Compound	Symmetry	System	Functional	Remark	Result
gaseous WO2S	-	name: dioxosulfidotungsten	ωB97X-D3(BJ)	-	Hirshfeld charge of the tungsten atom 0.88 e; q$_{Hirshfeld}$ per O atom -0.32 e; Hirshfeld charge of the sulfur atom -0.23 e
zincblende gallium(III) phosphide	-	nitrogen interstitial	HSE06	a lower state may be missing; this method missed its lab check	highest stable defect charge state 1 e; minimum stable charge q$_{min}$ -1 e
α-GeTe	R3m	Ag on Ge's site, with the pure elements as reservoirs	rev-vdW-DF2 with HSE06 band edges	not checked against measurements	midgap formation energy 0.00 eV; most stable charge state with the Fermi level at midgap -1 e
amorphous oxide with a metal composition of In:Ga:Zn = 1:2:1	-	O atom (bonded to 1 In and 3 Ga; 3.61 Å from the defect) at interstitial H (charge +1; as a hydroxyl; nearest metals Ga at 2.5 Å, In at 2.7 Å, Zn at 2.7 Å, In at 2.9 Å and Ga at 2.9 Å)	r2SCAN	such values missed their lab check; a learned potential made the glass	¹⁷O quadrupole coupling constant (C_Q) -3.08 MHz; η$_{Q}$ 0.36
Si (Fd-3m) with Bi on 1.85% of the Si sites (9.2×10²⁰ cm⁻³)	-	periodic array of neutral dopants, at the undoped r2SCAN lattice, no spin-orbit coupling	TASK on r2SCAN geometries	the same calculation in HSE06 missed its lab check	calculated Δ(E$_{C}$ − E$_{V}$) on doping for the host-like band edges -0.091 eV
C-doped Si$_{3}$Ge (P-4m2, 1.5×10²¹ cm⁻³, 12.5% of Ge sites substituted)	-	atomically ordered alloy, neutral dopants on a regular lattice, r2SCAN cell of the dopant-free crystal, SOC off	LAK on r2SCAN geometries	not checked against measurements	doping-induced valence band edge shift (aligned at the host cores) -0.022 eV; VBM spectral weight 91 %; C character at the top of the valence band 2.3 %; ΔE$_{CBM}$ (doped minus undoped, host cores aligned) -0.028 eV; fraction of spectral weight preserved at the conduction band edge 90 %; C character of the CBM 5.5 %
the reaction Ir(hfac)* → Ir* + hfac* on Ir(211)	-	hfac: hexafluoroacetylacetonate	rev-vdW-DF2	the barrier may be too low, as DFT didn't follow the whole path	iridium-oxygen distance in the activated complex (bond being broken) 3.53 angstrom; abs(ν$_{imag}$) at the TS, rigid slab 34 cm⁻¹; Q$_{ads}$^TS (Bader, net) -0.81 e; ZPE correction to E$_{a}$,fwd -0.01 eV
methylated silica glass (SiCOH) with equal numbers of methyl groups and Si atoms (simulation cell Si$_{22}$C$_{22}$O$_{33}$H$_{66}$)	-	reaction Si-O + HCl → Si-Cl + H-O of one molecule with one Si-O bond, attack on Si bonded to 3 O and 1 C, cleaving one typical 1.63 Å bond to O that bridges 2 Si at 145°	r2SCAN on r2SCAN+rVV10 geometries	the same calculation in r2SCAN+rVV10 missed its lab check on reaction energies; the glass is a bond-switching model	energy change on reaction, starting from the free gas and the gas-free glass (negative when favoured) 0.29 eV
dissociative electron attachment to gas-phase OsF$_{5}$ yielding F⁻ and OsF$_{4}$	-	-	B2GP-PLYP-D3(BJ)//ωB97X-D3(BJ)	not checked against measurements; a ground state's spin is unsure	thermochemical threshold at 0 K -0.22 eV
gas-phase dissociative ionization e⁻ + Ni(CO)3(SMe2) → Ni(CO)3 + Me2S⁺ + 2 e⁻	-	-	B2GP-PLYP-D3(BJ)//ωB97X-D3(BJ)	not checked against measurements	thermochemical threshold at 0 K 9.84 eV
monoclinic ZrO2	P21/c	F on O's site next to N on O's site, charge 0, on the O site with 3 Zr at 2.05 to 2.16 Å and the O site with 4 Zr at 2.15 to 2.27 Å	r2SCAN	-	O Bader charge averaged over 3 atoms located 3.1 Å from the center of the defect -1.30 e; Bader charge on a single Zr atom at 3.1 Å from the defect centre 2.62 e; Bader charge on a single O atom at 3.3 Å from the defect centre -1.35 e; Bader charge on a single Zr atom at 3.3 Å from the defect centre 2.66 e; Bader charge on a single O atom at 3.9 Å from the defect centre -1.35 e; Bader charge on a single O atom at 4.0 Å from the defect centre -1.36 e
N_O in amorphous In-Zn oxide (In:Zn = 1:1)	-	oxygen site, original nearest neighbors: Zn 1.96 Å, In 2.02 Å, In 2.14 Å	DD-PBE0	a learned potential made the glass; not checked against measurements, and a related check on crystals missed; a single hole may be bound too weakly; one site in one model	effective correlation energy U_eff 0.37 eV
TaSi2	P6222	Cu migration by the vacancy mechanism, on Si's site, paired with a vacancy of Si, rich limits set by the pure elements or spontaneous vacancies, ignoring other compounds	r2SCAN	this method missed its lab check; diffusion in real samples may be far faster	Ta-rich activation energy for diffusion via equilibrium vacancies 2.47 eV; Si-rich activation energy for diffusion via equilibrium vacancies 3.16 eV
P at the coherent Rh(111)/Ru(0001) interface	-	areal solute density 1/0.75 nm⁻², commensurate 1:1 surface cells, θ = 0°, ε(Ru) = -0.6%, -0.6%	r2SCAN	not checked against measurements; an idealized interface, with no sites tried inside the Ru	min E$_{seg}$ vs. substitutional solute in bulk Rh (E$_{seg}$ < 0: segregation favored) -0.02 eV
otherwise H-covered Si(111)	-	band of the antisymmetric Si-H stretch of SiH3 bonded to Si (2 modes per cell) at the reacting site after the step SiH4(g) → SiH3* + H* (at two neighbouring top atoms (bare Si and bare Si)), 1.2 nm² cell	r2SCAN+rVV10	the product may have lower forms	average length of the bonds undergoing the stretching vibration 1.485 angstrom; bond-parallel Cartesian force constant k$_{∥}$ between the two bonded atoms 16.6 eV/Å²
polar Pca2₁ HfO$_{2}$ containing Ba on 3.12% of cation sites together with compensating O-site vacancies on 1.56% of O sites	-	(111) film, -2% biaxial strain, Hf$_{31}$BaO$_{63}$ SQS cell, single domain, axis 1 = long axis, axis 3 ∥ P (fluorite reference)	r2SCAN+rVV10	not checked against measurements	d$_{33}$,f along the film normal -3.17 pm/V
InGaZnO$_{4}$ in the amorphous state	-	Ga atom (bonded to 4 O; 2.46 Å from the defect) at interstitial H (charge +1; as a hydroxyl; nearest metals Zn at 2.3 Å, Ga at 2.5 Å, Zn at 2.6 Å, Ga at 2.7 Å and Zn at 3.4 Å)	r2SCAN	not checked against measurements; a learned potential made the glass; without the cell's charged background, about 0.2 eV higher per unit of positive charge; with the core hole its sign may differ	initial-state contribution to the Ga 1s binding energy shift from the average over Ga atoms in the defect-free film 0.10 eV; initial-state Ga 1s core-level shift (CLS) from the same atom's binding energy in the pristine structure 0.43 eV
AuAl2	Fm-3m	Al vacancy	r2SCAN	this method missed its lab check on diffusion in compounds	E$_{f}$,eff (300 °C, stoichiometric composition) 1.56 eV
near-interface Si dangling bond with two C and one N back-bonds at nitrided SiO$_{2}$ on 4H-SiC(11$\bar{2}$0)	-	0.6 Å into the 4H-SiC from interface 1, total charge 0, reaction: Si-H + H2O → Si-OH + H2	r2SCAN+rVV10	one path at one site in one model; not checked against measurements	E$_{a}$,fwd 1.04 eV; backward barrier 1.49 eV; ΔE = E$_{final}$ − E$_{initial}$ -0.45 eV
gas-phase reaction AlMeCl2(thf) → AlMeCl2 + THF	-	thf: tetrahydrofuran	PBE0-D3(BJ)	-	initial-state Al-O bond length for the ligand that is lost 1.919 angstrom; total Wiberg-Mayer bond order to the leaving ligand 0.37; relaxed force constant of the cleaved bond, before cleavage 134 N/m; sum of Bader atomic charges over the leaving ligand in the reactant 0.01 e; electronic bond dissociation energy without fragment relaxation 170 kJ/mol
excess oxygen atom in a-TiSi	-	in one cell, at the highest saddle of the easiest endless path, with nearby atoms Si 1.69, Ti 2.00, Ti 2.06 Å away, without zero-point energy	r2SCAN	not checked against measurements; for H in metallic glasses such barriers are mostly above the measured ones; a learned potential made the glass	activation energy of permeability (per atom, from triplet-state O$_{2}$ gas) -2.14 eV
gaseous RuCl2(CO)2	-	name: dicarbonyldichlororuthenium	ωB97M-V without VV10//ωB97X-D3(BJ)	not checked against measurements	average static electronic dipole polarizability 14.2 Å3
Si$_{2}$N$_{2}$O in the amorphous state	-	one H2 molecule, most favorable site in one cell, center to nearest glass atom 2.73 Å before insertion, shortest contact after insertion 2.57 Å for H–O	PBE0-D3(BJ) on r2SCAN+rVV10 geometries	not checked against measurements; a learned potential made the glass	solution energy (relative to the free gas, negative if bound) -0.14 eV
the reaction MoO(NH3)Cl2* → MoOCl2* + NH3* on Mo/N-terminated β-Mo2N(001)	-	-	optB88-vdW//rev-vdW-DF2	the same calculation in rev-vdW-DF2 missed its lab check	forward activation barrier from the adsorbed reactant 0.59 eV
reaction Al(C2H5)3* → Al(C2H5)2* + C2H5* on Al/Ni-terminated NiAl(110) precovered with 5.3 C2H5 per nm²	-	0.94 nm² surface supercell	harmonic transition-state theory on optB88-vdW//rev-vdW-DF2	the same calculation in rev-vdW-DF2 missed its lab check on clean surfaces' barriers; the layer rearranges into a lower form than its reference; an adsorbed state may be short-lived; counts from the reactant's rearranged layer; the top may be too high, as its layer is in a higher form than the reactant's; may be too fast, as any rise to the separated fragments isn't counted	lg(k$_{fwd}$/s⁻¹) at 200 °C -12.1; lg(k$_{fwd}$/s⁻¹) at 300 °C -8.3; lg(k$_{fwd}$/s⁻¹) at 400 °C -5.7
ruthenium monosilicide (RuSi)	Pm$\bar{3}$m	V_Ru-V_Si divacancy	PBEsol + transition-state theory with r2SCAN vibrations	the same calculation in r2SCAN missed its lab check on diffusion in compounds	log10 of the defect diffusion coefficient in cm²/s at 300 °C -23.6
the gas-phase dissociation SiMe2F(NHSiMe3) → SiMe2(NHSiMe3) + F	-	-	ωB97M-V//ωB97X-D3(BJ)	not checked against measurements	bond dissociation energy (BDE) at 0 K 7.01 eV
initially bare α-MoO3(010), after adsorbing 5.4 HF per nm²	-	reaction HF(g) → HF(surface, split or whole), 1.29 nm² cell	(RPA+rSE)@PBEsol//r2SCAN+rVV10	not checked against measurements; a rebuilt layer, which a real surface needn't reach; rSE may overbind here; the slab may be too thin	average ΔE of reaction over the coverage range from zero to the present coverage -0.57 eV
RuTi intermetallic	Pm$\bar{3}$m	solute Cu atoms, rich conditions defined by equilibrium with the elemental solids or by vacancy formation energies falling to zero, other intermetallic or compound phases disregarded	optB86b-vdW on r2SCAN geometries	the same calculation in r2SCAN missed its lab check; may not be converged with the cell's size; this route is in doubt	Q (V_Ti mechanism, equilibrium, Ru-rich, from the most stable site) 5.01 eV; activation energy for Ti-vacancy-mediated diffusion at equilibrium under Ti-rich conditions, referenced to the most stable site 8.13 eV
polar orthorhombic HfO$_{2}$ (space group 29) with a cation-site Ti fraction of 6.25%	-	biaxially strained (0%) (111) film, single Hf$_{30}$Ti$_{2}$O$_{64}$ SQS, coherent polarization reversal by exchange of the polar and nonpolar spacer layers	r2SCAN	not checked against measurements	polarization switching barrier 49.0 meV per formula unit; ΔE(reversed − initial), same dopant site occupancy 0.0 meV per formula unit; P$_{sp}$ (half the switching charge along c) 51.3 μC/cm2
zirconium trichloride (ZrCl$_{3}$)	P6$_{3}$/mcm	-	rev-vdW-DF2	has imaginary modes; open d shells are described poorly without a U	maximum phonon frequency without non-analytical term correction (NAC) 341 cm⁻¹; ZPE 0.031 eV/atom; vibrational contribution to the molar entropy at 298 K, per mole of formula units 143.7 J/(mol K)
In$_{2}$O$_{3}$ in the amorphous state	-	O atom (neighbours In at 2.08 Å (which has 5 O), In at 2.14 Å (6 O), In at 2.18 Å (6 O), In at 2.41 Å (6 O)), melt-quench model no. 1, without defects, 1 eV smearing, energy calibration from the experimental ZnO peak position	r2SCAN with a full core hole	not checked against measurements; a learned potential made the glass	O K-edge absorption intensity at the top of peak 1 of 2 (as a cross section) 1.30 Mb; X-ray absorption cross-section σ at the 2nd of 2 O K-edge peaks 0.75 Mb